compound, space group, method, result
BaSr3Mg2As4, Cm, MACE-MPA-0 (machine-learned potential), lowest zone-center optical phonon frequency (negative if imaginary) 62.01 cm-1
PtPd6Au, Fm-3m, DFT (r2SCAN), V/N 15.2 Å^3/atom